Mo₈Ru in I4/mmm, neutral molybdenum vacancy (next to 6 Mo and 2 Ru), 27-atom cell, Ru-rich by HSE (remark: doubtful: it includes the strain energy of another functional's geometry) => formation energy 2.4 eV
CdHgZn₂Te₄ in Pmm2, neutral zinc vacancy, 32-atom cell, from the pure elements by GGA-PBEsol (remark: doubtful) => formation energy 1.8 eV
cubic BaSnO₃ in Pm3̄m, neutral barium self-interstitial, 40-atom cell, from the pure elements by vdW-DF-cx (remark: doubtful: it includes the strain energy of another functional's geometry) => formation energy 9.0 eV
BaSn₂Ge₂ in I4/mmm, neutral interstitial carbon atom, 25-atom cell, from the pure elements by r²SCAN => formation energy 2.3 eV
In₁₂SnBi₃ in P4/mmm, neutral indium vacancy (site 4 of 5), 32-atom cell, from the pure elements by r²SCAN (remark: doubtful: it relaxed to a cell whose proportions differ from the given one's by over 8%) => formation energy 0.2 eV
CrPd₁₄Ga in P4/mmm, neutral palladium vacancy (site 1 of 5), 32-atom cell, from the pure elements by GGA-PBEsol => formation energy 1.5 eV
BaBe₂N₂ in I4/mcm, neutral nitrogen self-interstitial, 30-atom cell, from the pure elements by SevenNet-0+D3(BJ) (machine-learned potential) => formation energy 1.2 eV
Ni₆In₂N in Fm3̄m, neutral nickel vacancy, 36-atom cell, from the pure elements by PET-OMat-S (machine-learned potential) => formation energy 0.7 eV